Computed values

r2SCAN+U predicts that orthorhombic FeCsF4 [Pmma] has a hole mass (along b) of 3.0 m_e, a hole mass (along a) of 5.1 m_e and a hole mass (along c) of 34 m_e.